DFT results

A Se-on-Mo antisite (Se<sub>Mo</sub>) in WMoSe<sub>4</sub> [Cmm2] was studied in r²SCAN+rVV10 with HSE06 band edges (remark: further charges may be stable), where its zero-phonon line (ZPL) for electron capture at q = 0 equals 0.78 eV, its lattice reorganization energy λ (e⁻ capture, initial q = 0) equals 0.16 eV, its mean phonon energy E<sub>ph</sub> for capture of an electron by the 0 charge state equals 11 meV, its classical electron capture barrier ΔE<sub>b</sub> (initial charge 0) equals 0.62 eV, its emission peak energy for radiative electron capture in charge state 0 equals 0.63 eV and its 300 K emission peak width (FWHM) for capture of a CBM electron by the 0 charge state equals 0.21 eV. B at the Si position (B<sub>Si</sub>) in 8H-SiC [P6<sub>3</sub>mc] (site 2b at 1/3 2/3 0.75) was studied in DD-RSH-CAM (remark: further charges may be stable), where its zero-phonon line (ZPL) for electron capture at q = 0 equals 2.12 eV, its lattice reorganization energy λ (e⁻ capture, initial q = 0) equals 1.16 eV, its mean phonon energy E<sub>ph</sub> for capture of an electron by the 0 charge state equals 62 meV, its lower-bound Huang-Rhys factor for capture of an electron by the defect with charge 0 equals 18.6, its classical electron capture barrier ΔE<sub>b</sub> (initial charge 0) equals 0.20 eV and its emission peak energy for radiative electron capture in charge state 0 equals 0.97 eV.